Calculated properties

Within r²SCAN+rVV10, MoO2Cl2 adsorbed on a full inhibitor layer of butanoic acid (bound by nPrCOOH → C4H7O* + O* + ½ H2; 3.9 per nm²), less one molecule per cell, on pristine Mo(110) (1.54 nm² cell) is found to have a shortest distance from the molecule's O to the surface's Mo of 2.06 Å, a shortest distance from the molecule's Mo to an inhibitor's O of 2.09 Å, a height of the precursor's Mo above the undisturbed layer's top heavy atom of -2.6 Å and a net Bader charge of the adsorbed molecule of -0.84 e.